With DFT (PBE), we obtain for the (100) surface of AuCd-type PtMo (slab thickness = 6.7 Å) an E_vac − E_F of 5.14 eV. Calculations on the (112̄0) surface of rhombohedral Al₂PAs (#160) (slab thickness = 7.9 Å) with DFT (PBEsol) yield a surface energy γ of 0.87 J m-2. Calculations on a substitutional I impurity at the Te site (next to 1 Te) in monoclinic ThBaTe₄ (#12) (1/24 substitution) with r2SCAN+D3(BJ)-ATM (remark: doubtful) yield a substitution energy E_sub of -0.32 eV. With PET-OMat-S (machine-learned potential), we obtain for monoclinic SnGa₃ (#8) a lowest zone-center optical phonon frequency (negative if imaginary) of 55.42 cm^-1. Calculations on Sr6GaBiO2 (P4/mmm) with SevenNet-l3i5 (machine-learned potential) yield a C44 of 16.99 GPa, a Γ-point frequency of the computational cell's topmost phonon branch of 254.1 cm^-1, a Voigt-Reuss-Hill Poisson ratio ν_VRH of 0.243, a polycrystalline longitudinal sound velocity of 3.244 km/s, a transverse sound velocity v_t of the polycrystalline aggregate of 1.891 km/s and a θ_D^el of 205.7 K. With EAM (force field), we obtain for the (010) surface of orthorhombic FeCo (#65) (slab thickness = 16.1 Å) a surface energy γ of 1.77 J m-2. With MACE-MPA-0 (machine-learned potential), we obtain for the (110) surface of Mn2V2O7 (C2/m) (10.0 Å film) a surface energy γ of 0.46 J m-2. Calculations on the (112̄0) surface of rhombohedral Al₅P₃As₂ (#160) (slab thickness = 5.9 Å) with DFT (PBE) yield an ionization potential (IP) of 5.38 eV. With DFT (PBEsol), we obtain for the (010) surface of orthorhombic NbTaAsP (#44) (slab thickness = 6.8 Å) a surface energy γ of 2.70 J m-2. Calculations on a substitutional Sb impurity at the Sn site (3-fold site) in rhombohedral Ge₂Si₃C₃Sn₂ (#160) (1/8 substitution) with DFT (PBE) yield a N(E) within ~0.4 eV of E_F of 0.153 states/eV per atom. Calculations on trigonal AlCrTaC (#164) with LDA (VWN) (remark: doubtful: the average over energy may be far from the value at the Fermi level itself, and can even change the other way) yield a N(E) within ~0.4 eV of E_F of 0.611 states/eV per atom. With DFT (PBE), we obtain for the (100) surface of RuNiGe2 (P21) (14.1 Å film) an E_vac − E_F of 4.50 eV. Calculations on a neutral Br vacancy in Cs3BrI2 (Cmmm) (24-atom cell, from the pure elements) with SevenNet-0+D3(BJ) (machine-learned potential) yield a defect formation enthalpy ΔH_f of 2.42 eV. With DFT (PBEsol), we obtain for Ti4Al2CN (P-3m1) a N(E) within ~0.4 eV of E_F of 0.425 states/eV per atom. Calculations on the (0001) surface of α-gallium sesquioxide (slab thickness = 6.7 Å) with HSE06@PBE yield an electron affinity of 3.47 eV. Measurements on Ga2O3 (C2/m) find an electron affinity of 4 eV (approximate). With BLYP, we obtain for the (010) surface of monoclinic hafnium zirconate (HfZrO₄) (#7) (slab thickness = 15.1 Å) an electron affinity of 3.42 eV.